DFT results

PBEsol run on alpha-alumina, Si_Al, q = -1 (remark: rough, as a distortion around the defect is nearly unstable) finished: radial force constant of the shortest Si–O pair = 0.7 eV/Å², radial Si–O force constant kr (2nd closest neighbouring O atom) = 0.6 eV/Å², Si–O bond-stretching force constant k (3rd closest O atom) = 0.2 eV/Å², Si–O stretching force constant for the 4th nearest O atom = 0.1 eV/Å², k_stretch(Si–O) for the 5th–6th nearest O = 0.4 eV/Å²